Computed values

La5Ir2O12 (space group C2/m) (element: O) was studied in r2SCAN, initial state alone, where its mean O 1s core-electron binding energy (CEBE) neglecting final-state effects equals 528.20 eV and its maximum O 1s BE difference between sites (initial-state estimate) equals 1.73 eV. BiAl(BO3)2 (space group R-3) (element: O) was studied in r2SCAN, initial state alone, where its mean O 1s core-electron binding energy (CEBE) neglecting final-state effects equals 526.97 eV and its maximum O 1s BE difference between sites (initial-state estimate) equals 0.00 eV. Within r2SCAN, initial state alone, La₄Ti₃O₁₂ (space group R3̄) (element: O) is found to have a mean O 1s core-electron binding energy (CEBE) neglecting final-state effects of 526.35 eV and a maximum O 1s BE difference between sites (initial-state estimate) of 0.18 eV. Within r2SCAN, initial state alone, Sr₄AlTi₂NbO₁₂ (space group I4/mmm) (element: O) is found to have a mean O 1s core-electron binding energy (CEBE) neglecting final-state effects of 526.59 eV and a maximum O 1s BE difference between sites (initial-state estimate) of 0.19 eV.